{"compound": "rhombohedral Mg2TiSiO6", "space_group": "R3", "method": "RPBE", "average electron effective mass [m₀]": 2.24}
{"compound": "trigonal Pb4Nb2O9", "space_group": "P-3m1", "method": "PBEsol", "average electron effective mass [m₀]": 0.51}
{"compound": "monoclinic MgHgW2O8", "space_group": "P2", "method": "TPSS", "remark": "doubtful", "average electron effective mass [m₀]": 1.68}
{"compound": "TiO2-II", "space_group": "Pbcn", "system": "+1.6% uniaxial strain along [001], other dimensions held", "method": "GFN1-xTB (tight binding)", "remark": "doubtful", "average electron effective mass [m₀]": 3.89, "measured": "unstrained TiO2 (anatase, I41/amd): electron mass = 1 m_e (smallest effective mass, slightly oxygen-deficient)"}
{"compound": "rhombohedral KLiTaNbO6", "space_group": "R3", "method": "PBE", "average electron effective mass [m₀]": 0.88}
{"compound": "rhombohedral ordered Ga0.2In0.8N", "space_group": "R3m", "method": "mBJ", "average electron effective mass [m₀]": 0.09}
{"compound": "orthorhombic HfSnGe2O8", "space_group": "Cmm2", "system": "-2.4% equibiaxial strain in (010)", "method": "PBEsol", "average electron effective mass [m₀]": 0.31}
{"compound": "Hf2GeO6", "space_group": "P-3m1", "method": "TPSS", "average electron effective mass [m₀]": 0.82}
{"compound": "cubic perovskite cesium calcium tribromide", "method": "r²SCAN", "average electron effective mass [m₀]": 0.35}
{"compound": "hexagonal InAlO3", "space_group": "P63/mmc", "system": "+2% equibiaxial strain in (10-10)", "method": "r²SCAN", "average electron effective mass [m₀]": 0.29}
{"compound": "orthorhombic ordered ZnSe0.25Te0.75", "space_group": "Pmm2", "method": "LDA", "average electron effective mass [m₀]": 0.09}
{"compound": "β-trisilicon tetranitride", "system": "+1% equibiaxial strain in (0001)", "method": "GFN1-xTB (tight binding)", "average electron effective mass [m₀]": 1.23, "measured": "Si3N4 (amorphous): electron mass = 0.5 m_e (film, approximate value)"}
{"compound": "AlBN2", "space_group": "Pmm2", "system": "at 3 GPa", "method": "GLLB-SC", "average electron effective mass [m₀]": 0.48}
{"compound": "monoclinic Zn2SnGeO6", "space_group": "C2/m", "system": "uniaxially strained by +1% along [001]", "method": "PBE", "average electron effective mass [m₀]": 0.22}
{"compound": "orthorhombic ordered Hf0.75Ti0.25O2", "space_group": "Amm2", "method": "PBEsol", "remark": "doubtful", "average electron effective mass [m₀]": 1.41}
{"compound": "monoclinic palladium diphosphide", "space_group": "C2/c", "method": "r²SCAN", "average electron effective mass [m₀]": 0.19}
{"compound": "tetragonal Ge2CO2", "space_group": "I-4m2", "method": "r²SCAN+D3(BJ)", "average electron effective mass [m₀]": 0.29}
{"compound": "Ga3AlO6", "space_group": "Cm", "system": "+1% uniaxial strain along [010]", "method": "PBEsol", "average electron effective mass [m₀]": 0.27}
{"compound": "monoclinic ordered In0.625Al0.375N", "space_group": "C2/m", "method": "r²SCAN", "average electron effective mass [m₀]": 0.17}
{"compound": "rhombohedral Ga2LuAlO6", "space_group": "R3", "system": "uniaxially strained by +2% along [0001]", "method": "PBE", "average electron effective mass [m₀]": 0.30}
{"compound": "hexagonal ordered Sn1.5Ge1.5N4", "space_group": "P-6", "method": "LDA", "average electron effective mass [m₀]": 0.16}
{"compound": "tetragonal KCuO", "space_group": "I4/mmm", "method": "mBJ", "average electron effective mass [m₀]": 0.63}
{"compound": "Mg3Zn4O7", "space_group": "R3m", "system": "+2% biaxial strain in the (11-20) plane", "method": "PBE", "average electron effective mass [m₀]": 0.24}
{"compound": "tetragonal ordered Sc0.5In0.5N", "space_group": "P4/mmm", "method": "r²SCAN", "average electron effective mass [m₀]": 0.13}
{"compound": "GaAlO3", "space_group": "Cm", "system": "+2% uniaxial strain along [010], other dimensions held", "method": "PBE", "average electron effective mass [m₀]": 0.30}
{"compound": "tetragonal Sr2ZrTiO6", "space_group": "P4mm", "system": "at p = 4 GPa", "method": "PBEsol", "average electron effective mass [m₀]": 0.60}
{"compound": "tetragonal ordered Ba0.5Sr0.5F2", "space_group": "P4/mmm", "method": "PBE", "average electron effective mass [m₀]": 0.56}
{"compound": "orthorhombic MgCdGa2Al2O8", "space_group": "Imm2", "system": "uniaxially strained by -1% along [100]", "method": "r²SCAN", "average electron effective mass [m₀]": 0.31}
{"compound": "monoclinic ZrGePbO6", "space_group": "P2", "method": "PBEsol", "remark": "doubtful", "average electron effective mass [m₀]": 2.09}
{"compound": "orthorhombic strontium magnesium tetrafluoride", "space_group": "Pmn21", "method": "PBE", "average electron effective mass [m₀]": 0.52}
{"compound": "trigonal Hg3Zn2CdS3Se3", "space_group": "P31m", "method": "r²SCAN", "average electron effective mass [m₀]": 0.06}
{"compound": "rhombohedral ordered In0.2Ga0.8N", "space_group": "R3m", "system": "+3% biaxial strain in (0001), no Poisson relaxation", "method": "PBEsol", "average electron effective mass [m₀]": 0.07}